r²SCAN predicts that alpha-zinc orthovanadate has an energy above hull of 0.0 meV/atom, a cohesive energy of 4.96 eV/atom and a density of 4.91 g/cm³. In the lab, Zn3V2O8 (Cmce) shows a density of 5000 kg/m³.
r²SCAN+rVV10 predicts that Ca2Br3Cl (space group P-3m1, trigonal) has an energy above hull of 12 meV/atom, a cohesive energy of 4.11 eV/atom and a density of 3.15 g/cm³.